Simulation summary

amorphous InGaZnO4 with a low mass density of 4.75 g cm⁻³, O atom (bonded to 2 In and 1 Ga; 3.75 Å from the defect) at interstitial H (charge +1; as a hydroxyl; nearest metals In at 2.5 Å, In at 2.5 Å, Zn at 2.6 Å, In at 2.7 Å and In at 2.7 Å)
functional: r2SCAN
remark: not checked against measurements; a learned potential made the glass; without the cell's charged background, about 0.2 eV higher per unit of positive charge; with the core hole its sign may differ
ΔEB(O 1s, initial state) with respect to the pristine-film O average: -0.04 eV
initial-state oxygen 1s core-electron binding energy minus that of the same atom without the defect: 0.30 eV